Computed values

GeRh2Sn (P21, no. 4)
functional: r²SCAN
volume: 15.9 Å³/atom

Hf3MgN4 (I4/mmm, no. 139)
functional: r²SCAN
volume: 11.3 Å³/atom

In4S2Se3 (C2/m, no. 12)
functional: r2SCANh
volume: 26.2 Å³/atom

Ga5PdY (P4/mmm, no. 123)
functional: r²SCAN
volume: 18.4 Å³/atom

Li2Mo3S4 (P1, no. 1)
functional: r2SCAN+rVV10
volume: 16.2 Å³/atom

HfN4Ti2 (Cmcm, no. 63)
functional: r2SCANh
volume: 10.2 Å³/atom

Ac5BaSe8 (I-4, no. 82)
functional: r2SCAN+rVV10
volume: 29.7 Å³/atom

Hf12N7Ti (R-3, no. 148)
functional: r²SCAN
volume: 14.8 Å³/atom

Ca7Hf12HgO32 (Cm, no. 8)
functional: r²SCAN
volume: 14.1 Å³/atom

Cu4KSb2 (R-3m, no. 166)
functional: r²SCAN
volume: 20.6 Å³/atom

Co5Ga (C2/m, no. 12)
functional: r²SCAN
volume: 11.3 Å³/atom

AlFe2Tb (P-3m1, no. 164)
functional: r²SCAN
volume: 16.9 Å³/atom

FeCo4Al3 (P4/mmm)
functional: r²SCAN
volume: 11.4 Å³/atom

S3SeZn4 (I-42m, no. 121)
functional: r2SCAN+rVV10
volume: 20.1 Å³/atom

Ga4Y3Zn7 (C2/m, no. 12)
functional: r²SCAN
volume: 17.7 Å³/atom

AlHfNTi2 (Cmcm, no. 63)
functional: r²SCAN
volume: 14.7 Å³/atom

Al7HfTa16O48 (Fmmm)
functional: r2SCANh
volume: 10.8 Å³/atom

LiMg3Zn (R3m)
functional: r²SCAN
volume: 18.9 Å³/atom

DyRhGe (Pnma)
functional: r²SCAN
volume: 18.6 Å³/atom

Be2GaRu2 (P4/mbm, no. 127)
functional: r²SCAN
volume: 11.0 Å³/atom

NaPb2Se3 (Immm, no. 71)
functional: r2SCAN+rVV10
volume: 26.7 Å³/atom

BLuNi4 (P6/mmm, no. 191)
functional: r2SCAN+rVV10
volume: 11.7 Å³/atom

MgMn4O8 (Imm2)
functional: HSE
volume: 10.9 Å³/atom

B2C2Mg (I4/mcm, no. 140)
functional: r²SCAN
volume: 9.1 Å³/atom